Computed values

Q: What does HSE06 give for V_O + F near the interface of a-La2O3 on a-SiO2 (1.8 Å into the amorphous La2O3 from interface 1) (remark: one site in one model; a lower electronic state wasn't relaxed; not checked against measurements)?
A: The binding energy of F relative to interstitial F at 5.2 Å into the amorphous La2O3, positive for bound, EF at the a-La2O3 CBM is 0.19 eV.